Computed values

trigonal BaSr₂Ti₃O₉ (P3̄m1)
functional: GLLB-SC
calculated lowest direct band-gap energy E_dir: 4.065 eV

Cd2HgS2Se (Cm)
functional: PBEsol+D3(BJ)
formation energy: -0.5 eV atom⁻¹

L21 MnFe₂Al
functional: MACE-MPA-0 (machine-learned potential)
average volume per atom: 12 Å^3/atom

monoclinic ordered PbSe₀.₄Te₀.₆ (C2/m)
functional: PBEsol
average volume per atom: 31 Å^3/atom